Simulation summary

When an O atom (bonded to 3 In and 1 Zn; 2.90 Å from the defect) at interstitial H (charge -1; as a hydroxyl; nearest metals Zn at 2.4 Å, Ga at 2.4 Å, In at 2.6 Å, In at 2.8 Å and Zn at 3.0 Å) in amorphous oxide with a metal composition of In:Ga:Zn = 2:1:3 is calculated with r2SCAN (remark: not checked against measurements; a learned potential made the glass; metals trap two of the electrons, and in HSE06 such forms are almost never as stable as charge +1; without the cell's charged background, about 0.2 eV higher per unit of positive charge; with the core hole its sign may differ), the initial-state O 1s core-level binding energy shift relative to the O average in the defect-free film is 0.45 eV and the initial-state ΔBE(O 1s) vs. the same atom without the defect is 0.08 eV. We ran HSE06 on r2SCAN geometries on an O atom (bonded to 3 In at 2.02 to 2.22 Å) in indium gallium oxide (amorphous, 1 In per 1 Ga) (defect-free, quenched sample 5) (remark: such values missed their lab check; a learned potential made the glass) and found that its NQCC C_Q for ¹⁷O is 3.53 MHz. When the removal of one surface atom as LaF3(g) on restructured fluorinated hexagonal-La₂O₃(0001) slab with F, after exchanging 2.5 O per nm² for 2 F each (1.20 nm² cell) is calculated with HSE06//r2SCAN+rVV10 (remark: not checked against measurements; a rebuilt layer, which a real surface needn't reach; an upper bound), the energy cost of removal at the easiest site found, with any ligands abstracted from the surface is 3.57 eV. When an ordered monolayer of the thiol C12H23F3S (R-SH → RS* + ½ H2, R = 12,12,12-trifluorododecyl) on adsorbate-free NiAl(110) (2.89 molecules per nm², 1 per cell) is calculated with optB88-vdW on rev-vdW-DF2 geometries (remark: this kind of calculation missed its lab check; such changes were mostly too negative; noisy by about 0.05 eV), the work function difference (coated minus uncoated) is -0.19 eV. When antipolar orthorhombic (Pbca) Hf0.5Zr0.5O2 with Ca on 6.25% of the cation sites and compensating vacancies on 3.12% of the O sites (clamped to the polar phase's (001) plane at 0% biaxial strain, in its own lowest orientation, one quasi-random Hf15Zr15Ca2O62 cell) is calculated with r2SCAN+rVV10 (remark: not checked against measurements), the shortest lattice parameter of the pseudocubic cell is 5.045 Å, the length of the middle pseudocubic axis is 5.093 Å and the long-axis lattice parameter of the pseudocubic cell is 5.257 Å. We ran HSE06 on an interstitial H atom close to the interface of HfO₂/SiO₂ with Si₀.₇₅Ge₀.₂₅(001) pseudomorphically strained to Si (0.1 Å into the Si0.75Ge0.25 from interface 1, the upper (001) face of Si0.75Ge0.25 against SiO2, bonded to 1 Ge + 1 Si at charge +1, bonded to 1 Si at charge -1) (remark: one site in one model; this method missed its lab check) and found that its effective correlation energy U_eff at charge state 0 is 0.20 eV. When the gas-phase ligand exchange Ni(CH2CHCH2)Cp + SiF4 → NiCpF + SiF3CH2CHCH2 is calculated with ωB97X-D3(BJ) (remark: spin-contaminated), the ΔSTS (298 K, 1 bar, singlet, step 2 of 2, vs. separated reactants) is -151.4 J/(mol K) and the ΔZPE‡ relative to separated reactants (singlet path, step 2 of 2) is 0.4 kJ/mol. When a Ru atom (bonded to 7 C, and to 3 Ge of the surface) of intact adsorbed Ru(EtCp)2 on bare Ge(100), with buckled dimers (p(2×2)) (coverage 0.78 per nm²) is calculated with r2SCAN ΔSCF on r2SCAN+rVV10 geometries (remark: its lab check passed, but had no case like this; partly dissociated, with a bond stretched by over 18%; its calibration, in a metal, may not carry over; less sure for a transition metal in a compound), the Ru 3d5/2 core-level binding energy (CLBE, from the surface's pre-adsorption vacuum level, aligned to one measured peak) is 285.25 eV. When tantalum incorporated on the hafnium sublattice in ordered Hf₀.₅Zr₀.₅O₂ [Pc, monoclinic] (net spin 0 μB at charge -3 and 1 μB at charge -4) is calculated with HSE06, the configuration-coordinate difference ΔQ between the q = -3 and q = -4 equilibrium geometries is 7.53 amu^½ Å and the largest single-atom relaxation between charge states -3 and -4 is 0.40 Å. We ran r2SCAN+rVV10 on Hf₀.₅Zr₀.₅O₂ (polar orthorhombic, No. 29) doped with Sc and P on 9.38% and 9.38% of the cation sites respectively (stress-free, one quasi-random Hf13Zr13Sc3P3O64 cell, lowest unconstrained path found for polarization reversal in 32 formula units) and found that its transition-state volume per cation is 33.70 Å3 and its calculated bandgap energy (at the transition state) is 4.13 eV. When silver incorporated on the germanium sublattice in α-quartz germanium oxide [P3₁21, trigonal] (in the growth that favours it most, with chemical potentials relative to the elements of 0 eV for Ag and -3.08 eV for Ge) is calculated with r2SCAN with HSE06 band edges (remark: not converged with the cell's size; an unsure finite-size correction; not checked against measurements), the formation energy in the +4 charge state with the Fermi level at the valence band maximum is 0.45 eV. We ran rev-vdW-DF2//r2SCAN+rVV10 on the removal of one surface atom as InI3(g) on InP(110) slab, initially bare, with I surface coverage of 4.1 atoms per square nanometre (1.47 nm² cell) (remark: not checked against measurements; a rebuilt layer, which a real surface needn't reach; an upper bound) and found that its energy cost of removal at the easiest site found, with any ligands abstracted from the surface is 3.29 eV. When a parallel bilayer of WSi2N4 in AbBcBbA AbBcBbA stacking (at -4% biaxial strain, sites lettered from the bottom, anions in capitals) is calculated with LDA (remark: not checked against measurements), the relative stacking energy (reference: AbBcBbA BcCaCcB) is 30.50 meV per unit cell and the interlayer distance between facing atomic planes is 3.522 Å. When silicon at an interstitial site in beta-gallia [C2/m, monoclinic] (charge +4, no free-carrier scattering, 1e20 defects/cm³, 300 K, relaxation-time approximation) is calculated with PBEsol (partly with r2SCAN force constants) + T-matrix and Boltzmann transport (remark: the same calculation in r2SCAN missed its lab check on dopants that give free carriers; the defect's scattering is probably a little low; rough, as a distortion around the defect is nearly unstable), the phonon frequency at 50% thermal conductivity accumulation is 2.1 THz and the phonon MFP Λ at κ_cum/κL = 50% is 30 nm. We ran RPBE on PBEsol geometries on interstitial F at the prismatic ⟨a⟩ edge dislocation in Zr [P63/mmc] (Burgers vector 1/3⟨11-20⟩, line along [0001], glide plane (1-100), one defect per 10.2 Å of line) (remark: the same calculation in r2SCAN missed its lab check in other metals) and found that its Eb to the dislocation, positive if attractive is 0.19 eV. When an In atom (bonded to 5 O; 3.50 Å from the defect) at an O vacancy (charge +2; the missing O was bonded to 2 In, 1 Ga and 1 Zn; nearest metals In at 2.0 Å, Ga at 2.1 Å, In at 2.6 Å, Zn at 2.8 Å and Zn at 3.2 Å) in amorphous oxide with a metal composition of In:Ga:Zn = 3:1:2 is calculated with r2SCAN (remark: not checked against measurements; a learned potential made the glass; includes a lasting rearrangement of the glass; without the cell's charged background, about 0.2 eV higher per unit of positive charge; with the core hole its sign may differ), the initial-state In 1s core-level binding energy shift relative to the In average in the defect-free film is 0.01 eV and the initial-state ΔBE(In 1s) vs. the same atom without the defect is 0.02 eV. When the 3-cation-layer free-standing (0001) slab of hexagonal wurtzite GaN (P63mc) (2×2 cell, with 3 × (OH⁻ added on the positive face and H⁺ added on the negative face) per 35 Å² cell) is calculated with one-shot HSE06 on r2SCAN+rVV10 orbitals and geometries (remark: not checked against measurements; sensitive to the arrangement of H; the k-mesh can miss a band edge), the electron affinity of the P+ face measured from the bulk EC is 2.34 eV. When an In atom (with a share of the trapped electrons; neighbours O at 2.20, 2.26, 2.28 and 2.36 Å; nearest metal In at 2.95 Å; 1.86 Å from the defect) at an O vacancy holding one H (charge -1; as H on metal; the missing O was bonded to 1 In, 1 Ga and 1 Zn; nearest metals In at 1.9 Å, Ga at 2.0 Å, Zn at 2.4 Å, In at 2.5 Å and Ga at 3.0 Å) in amorphous oxide with a metal composition of In:Ga:Zn = 3:2:1 is calculated with HSE06 ΔSCF on r2SCAN geometries (remark: not checked against measurements; a learned potential made the glass; it may ionize in a larger cell; metals trap two of the electrons, and in HSE06 such forms are almost never as stable as charge +1; includes a lasting rearrangement of the glass; without the cell's charged background, about 0.2 eV higher per unit of positive charge), the In 3d BE shift vs. mean In BE of the defect-free film is -0.46 eV. When an O atom (bonded to 2 In and 2 Zn; 3.23 Å from the defect) at an O vacancy holding two H (charge 0; as two H on metals; the missing O was bonded to 2 In and 2 Zn; nearest metals In at 2.1 Å, Zn at 2.2 Å, Zn at 2.4 Å, In at 2.8 Å and Zn at 3.0 Å) in indium zinc oxide (amorphous, 1 In per 2 Zn) is calculated with HSE06 on r2SCAN geometries (remark: such values missed their lab check; a learned potential made the glass; includes a lasting rearrangement of the glass), the NQCC C_Q for ¹⁷O is 2.15 MHz. We ran r2SCAN on an O atom (bonded to 2 In, 1 Ga and 1 Zn; 3.67 Å from the defect) at an O vacancy with one H 2.9 Å away (charge -1; as H on metal; the missing O was bonded to 2 In, 1 Ga and 1 Zn; the metals nearest to the vacant site are In at 1.4 Å, Ga at 1.7 Å, In at 2.5 Å, Zn at 2.5 Å and In at 3.6 Å) in amorphous In-Ga-Zn oxide (In:Ga:Zn = 3:1:1) (remark: such values missed their lab check; a learned potential made the glass; metals trap two of the electrons, and in HSE06 such forms are almost never as stable as charge +1) and found that its NQCC C_Q for ¹⁷O is 1.53 MHz and its EFG asymmetry parameter η is 0.65. When an O atom (bonded to 3 Ga; 3.05 Å from the defect) at an O vacancy holding one H (charge +1; as H on metal; the missing O was bonded to 1 In and 2 Ga; nearest metals Ga at 1.7 Å, In at 2.1 Å, Ga at 2.3 Å, Ga at 3.2 Å and Ga at 3.4 Å) in indium gallium oxide (amorphous, 1 In per 5 Ga) is calculated with r2SCAN (remark: such values missed their lab check; a learned potential made the glass), the NQCC C_Q for ¹⁷O is 5.41 MHz and the EFG asymmetry parameter η is 0.76. When the band of the Si-O stretch of OH bonded to Si (the lower in wavenumber of 2 such; 10 modes per cell) at the reacting site before the step O-H* + HfCl4 → O-HfCl3* + HCl on OH-functionalized 4H-SiC(0001) with one group per top-layer Si atom (1.0 nm² cell) is calculated with r2SCAN+rVV10 (remark: an idealized termination), the average bond length for the stretching mode is 1.654 Å and the Cartesian spring constant between the bonded atoms along the internuclear axis is 23.5 eV/Å². We ran r2SCAN on a Ga atom (bonded to 4 O; 3.10 Å from the defect) at interstitial H (charge +1; as a hydroxyl; nearest metals Ga at 2.5 Å, In at 2.7 Å, In at 2.9 Å, Zn at 3.1 Å and Ga at 3.1 Å) in amorphous oxide with a metal composition of In:Ga:Zn = 2:3:1 (remark: such values missed their lab check; a learned potential made the glass) and found that its ⁷¹Ga QCC (C_Q) is -10.3 MHz and its EFG asymmetry parameter η is 0.63. When a random O atom in amorphous phase of InGaZnO₄ (270 K/ps quench) (defect-free) is calculated with r2SCAN with half a core hole (remark: such values missed their lab check; a learned potential made the glass), the site-averaged oxygen K-edge X-ray absorption onset for the 8 atoms bound to 2 indium and 1 gallium (taken at 0.25 Mb after 1 eV broadening and calibration to the experimental peak of ZnO) is 531.68 eV, the onset energy E_onset of the O K absorption edge at 0.25 Mb (average of the 3 sites with a first coordination shell of 2 In, 1 Ga and 1 Zn, 1 eV broadening, calibrated against the measured ZnO peak) is 532.08 eV, the site-averaged oxygen K-edge X-ray absorption onset for the 3 atoms bound to 2 indium and 2 zinc (taken at 0.25 Mb after 1 eV broadening and calibration to the experimental peak of ZnO) is 531.80 eV, the site-averaged oxygen K-edge X-ray absorption onset for the 5 atoms bound to 3 indium and 1 zinc (taken at 0.25 Mb after 1 eV broadening and calibration to the experimental peak of ZnO) is 531.67 eV, the site-averaged oxygen K-edge X-ray absorption onset for the 5 atoms bound to 1 indium and 2 gallium (taken at 0.25 Mb after 1 eV broadening and calibration to the experimental peak of ZnO) is 532.42 eV and the onset energy E_onset of the O K absorption edge at 0.25 Mb (average of the 6 sites with a first coordination shell of 1 In, 1 Ga and 1 Zn, 1 eV broadening, calibrated against the measured ZnO peak) is 531.91 eV. When a Ga atom (bonded to 4 O; 3.00 Å from the defect) at interstitial H (charge -1; as H on metal; nearest metals Zn at 1.7 Å, Zn at 1.7 Å, Ga at 2.6 Å, Ga at 3.0 Å and Zn at 3.4 Å) in gallium zinc oxide (amorphous, 1 Ga per 1 Zn) is calculated with HSE06 on r2SCAN geometries (remark: such values missed their lab check; a learned potential made the glass; the structure isn't a minimum in HSE06; usually not the lowest form at this charge), the ⁷¹Ga QCC (C_Q) is -24.9 MHz. We ran r2SCAN+rVV10 on the band of the Si-H stretch of SiH bonded to three Mo (one mode per cell) at the reacting site before the step Cl* + SiH3* → SiH3Cl (earlier: SiH3Cl dissociates at its bond to Cl) on bare Mo(110) (1.1 nm² cell) and found that its average bond length for the stretching mode is 1.485 Å and its Cartesian spring constant between the bonded atoms along the internuclear axis is 16.7 eV/Å². When copper at an interstitial site in rutile stannic oxide [P4₂/mnm, tetragonal] (charge +2, 1 unpaired electron, no free-carrier scattering, 1e20 defects/cm³, averaged over directions) is calculated with r2SCAN + T-matrix and Boltzmann transport (remark: this method missed its lab check on dopants that give free carriers; the defect's scattering is probably a little low; leaves out scattering by the defect's spin or reorientation), the κ_lat at 300 K with defect-induced IFC changes alone (defect mass set to zero) is 30.6 W m-1 K-1. We ran r2SCAN on an O atom (bonded to 3 In; 3.95 Å from the defect) at an O vacancy (charge +2; the missing O was bonded to 4 In; nearest metals In at 2.4 Å, In at 2.4 Å, In at 2.4 Å, In at 2.5 Å and In at 3.1 Å) in amorphous-phase In₂O₃ (remark: not checked against measurements; a learned potential made the glass; without the cell's charged background, about 0.2 eV higher per unit of positive charge; with the core hole its sign may differ) and found that its initial-state O 1s core-level binding energy shift relative to the O average in the defect-free film is 0.41 eV and its initial-state ΔBE(O 1s) vs. the same atom without the defect is 0.28 eV. When Al on C's site next to Sn on C's site in C [Fd-3m] (in its lowest form at each charge) is calculated with DD-r2SCAN, the V_rel (q = +1, EF = VBM) is 22.2 Å3, the charge-state +1 relaxation volume, Fermi level pinned to the conduction band edge is 23.0 Å3, the sensitivity of the defect formation energy to biaxial tensile strain in the (001) plane, charge state +1, electron chemical potential at the VBM is -1159 meV/%, the lowest slope of formation energy vs. tensile strain among defect orientations, uniaxial stress along [110], charge +1, Fermi level at the valence band maximum is -722 meV/% and the max. dE_f/dε over orientations (uniaxial stress ∥ [110], tensile ε > 0, q = +1, EF = E_VBM) is -425 meV/%. We ran PW6B95-D3(BJ)//ωB97X-D3(BJ) on the reactant complex of the gas-phase protolysis Sc(Me-amd)Cp2 + HCl → ScCp2Cl + HMe-amd (singlet; HMe-amd: N,N'-dimethylacetamidine, Me-amd: N,N'-dimethylacetamidinate) (remark: not checked against measurements) and found that its ΔH(298 K) relative to separated reactants is -31.8 kJ/mol. When the gas-phase protolysis MoCp2Cl2 + HCOOH → Mo(HCOO)CpCl2 + CpH is calculated with PBE0-D3(BJ)//ωB97X-D3(BJ) (remark: the same calculation in ωB97M-V missed its lab check on transition metals' reaction enthalpies), the enthalpy change of the reaction at 298 K is 47.0 kJ/mol. When the reaction Pt(acac)2(g) + 6 N2H4(g) → Pt(s) + 6 HCN(g) + 4 CO(g) + 7 H2(g) + 6 NH3(g) (acac: acetylacetonate) is calculated with CCSD(T) with measured sublimation enthalpies, the ΔH_rxn(298 K) is 0.76 eV.